Calculated properties

According to r²SCAN, double perovskite CuIrSr2O6 (remark: not the ground state) has a unit-cell parameter a of 5.393 Å, a lattice parameter c of 8.400 Å, a calculated density of 7.164 g/cc, a ⟨dNN⟩ of 2.069 Å and a minimum atomic pair distance r_min of 1.935 Å.